Calculated properties

With DFT (r2SCAN), we obtain for AgIrSc3 (space group Cmcm) a calculated band gap of 0.00 eV.

Calculations on AsKPRbZn2 (space group P3m1) with hybrid DFT (HSE06) yield a calculated band gap of 1.27 eV.

Calculations on Pd2Au6Bi (space group C2/m) with DFT (r2SCAN) yield a Bader volume averaged over Pd sites of 16.5 Å³, a Bader volume averaged over Au sites of 18.3 Å³ and a Bader volume averaged over Bi sites of 19.2 Å³.

With DFT (r2SCAN), we obtain for Ag5Sr2Zn4 (space group Fmmm) a Bader volume averaged over Sr sites of 20.4 Å³, a Bader volume averaged over Ag sites of 23.8 Å³ and a Bader volume averaged over Zn sites of 18.7 Å³.

With DFT (r2SCAN), we obtain for Ca2YZn3 (space group P4/mmm) a Ca 3d PDOS at EF (states/eV/Ca atom) of 0.54, an Y 4d PDOS at EF (states/eV/Y atom) of 1.04 and a Zn 3d PDOS at EF (states/eV/Zn atom) of 0.008.

With r2SCAN+U, we obtain for As2O10SrV2 (space group P2_12_12_1) an effective mass of holes in the a direction of 31 m_0.

Calculations on C7H9NO (space group Pc) with r2SCAN+rVV10 yield a bandgap pressure coefficient αP of 5.1 meV/GPa, a calculated volumetric deformation potential of the energy gap of -0.05 eV, a calculated volume deformation potential of the minimum direct band gap of -0.25 eV and a bulk modulus B of 10.6 GPa.

Calculations on C6Cr2La3 (space group P6_3/m) with DFT (r2SCAN) yield a number of electrons in occupied 2p states per C atom of 3.1 and a DOS-weighted average of E − E_VBM over occupied C 2p states of -4.38 eV.

With GW (G0W0 from r2SCAN), we obtain for cubic barium metatitanate (space group Pm-3m) a calculated band gap of 3.30 eV. As measured, it has a band gap of 3.41 eV (thermal gap from high-temperature equilibrium conductivity (above 600 C), conductivity minimum vs PO2).

With DFT (r2SCAN), we obtain for CuHfSi4Zr (space group Cmcm) a shear modulus G of 100 GPa, an elastic modulus of 241 GPa, a Poisson's ratio of 0.21, a density ρ of 6.71 g/cm^3, a bulk modulus B of 135 GPa and a universal anisotropy index A^U of 0.38.

With r2SCAN+rVV10, we obtain for AsBa4Br2Rh (space group P2/m) a me* of 0.59 m_0.

Calculations on Mn4FeC2 (space group C2) with DFT (r2SCAN) yield a minimum Mn–C interatomic distance of 2.00 angstrom and a minimum Fe–C interatomic distance of 2.02 angstrom.